{"compound": "CuRbTe", "space_group": "Pmma", "method": "DFT (r2SCAN)", "ratio of the best axis's power factor to that of a mix of grains, with holes": 2.28}
{"compound": "BiPd2Li2", "space_group": "R-3m", "method": "DFT (r2SCAN)", "share of sunlight that a flat surface absorbs [%]": 35, "plasmonic quality −ε1/ε2 at 633 nm": 0.94, "reflectance at 633 nm [%]": 68, "transmittance of daylight through a film 10 nm thick [%]": 43}
{"compound": "ReO3-type uranic oxide", "method": "r²SCAN+rVV10", "remark": "without LO-TO splitting", "highest zone-center phonon [cm⁻¹]": 454}
{"compound": "Hf3Ac2O9", "space_group": "Imm2", "method": "DFT (r2SCAN)", "magnetic moment [μB per atom]": 0.00}
{"compound": "NbTe4I", "space_group": "P-1", "method": "hybrid DFT (HSE06)", "theoretical band gap [eV]": 0.74}
{"compound": "Rb2Bi2Cl5F3", "space_group": "Amm2", "method": "r²SCAN+rVV10", "lowest optical vibration at Γ [cm⁻¹]": 25, "highest vibration at Γ, with the longitudinal shift [cm⁻¹]": 422}
{"compound": "RhTe3", "space_group": "Pnnm", "method": "r²SCAN+D4", "resistivity times mean free path, along the worst axis [10⁻¹⁶ Ω m²]": 53.4, "ratio of the highest to the middle plasma frequency": 1.6}
{"compound": "SnZr7", "space_group": "P-6m2", "method": "DFT (r2SCAN)", "volume [Å³ per atom]": 22.9}
{"compound": "cotunnite-type calcium difluoride", "system": "temperature: 300", "experiment": "CaF2 (phase not stated): thermal conductivity 9.7 W/(m K) (298 K, undoped)", "method": "Boltzmann equation in r²SCAN+rVV10", "mean lattice thermal conductivity at 300 K by the Boltzmann equation in r2SCAN [W/(m K)]": 3.19}
{"compound": "SrCa3N2Br2", "space_group": "Pm", "method": "at 1064 nm, r²SCAN carried to HSE06's gap by Miller's rule", "largest d for like polarisations at 1064 nm [pm/V]": 3.47, "powder's d at 1064 nm [pm/V]": 2.23, "phase-matched d²/n³ at 1064 nm [pm²/V²]": 0.00, "phase-matched effective d at 1064 nm in the best direction [pm/V]": 0.00}
{"compound": "Zr4CdC3", "space_group": "R-3m", "method": "DFT (r2SCAN)", "theoretical band gap [eV]": 0.00}
{"compound": "BiTlO2", "space_group": "P2", "method": "HSE06 with spin-orbit coupling", "band gap with spin-orbit coupling in HSE06 [eV]": 1.40, "spin splitting at the valence edge in HSE06 [meV]": 7, "spin splitting at the conduction edge in HSE06 [meV]": 318, "Rashba coefficient of the conduction edge in HSE06 [eV Å]": 1.25, "share of the conduction edge's spins on one axis in HSE06 [%]": 60, "overall share of the conduction edge's spins on one axis in HSE06 [%]": 60}
{"compound": "PrPt4B", "space_group": "P6/mmm", "method": "r²SCAN+rVV10", "density [g/cm³]": 15.72, "energy above competing phases [meV/atom]": -6, "states at Fermi level [per eV per atom]": 0.29}
{"compound": "Tl12V4As2O21", "space_group": "P-31m", "method": "DFT (r2SCAN)", "volume [Å³ per atom]": 18.2}
{"compound": "CuCs5I4", "space_group": "P4/m", "method": "r²SCAN+rVV10", "volume [Å³ per atom]": 45.4}
{"compound": "Tl2Be3S4", "space_group": "C222", "method": "DFT (r2SCAN)", "theoretical band gap [eV]": 1.58}
{"compound": "Ga2Na2As2O7", "space_group": "P-3", "method": "r²SCAN+rVV10", "formation energy [eV per atom]": -1.84}
{"compound": "InGaO3", "space_group": "Pna21", "method": "hybrid DFT (HSE06)", "magnetic moment [μB per atom]": 0.00}
{"compound": "Ga5W2", "space_group": "P4/mbm", "method": "r²SCAN+rVV10", "formation energy [eV per atom]": 0.04}
{"compound": "SbBO3", "space_group": "R3c", "method": "DFT (r2SCAN)", "formation energy [eV per atom]": -1.92}
{"compound": "hafnium indium carbide MAX phase", "method": "r²SCAN+rVV10, from the Fermi surface", "mean plasma frequency [eV]": 4.23}
{"compound": "Rb3AgO", "space_group": "Pm-3m", "method": "hybrid DFT (HSE06)", "volume [Å³ per atom]": 35.6}
{"compound": "ordered SiTe0.5Se1.5", "space_group": "C2", "method": "DFT (r2SCAN)", "volume [Å³ per atom]": 28.6}
{"compound": "InCsBr3", "space_group": "Fm-3m", "method": "r²SCAN+rVV10", "theoretical Kane energy of the transition across the least direct gap [eV]": 2.76}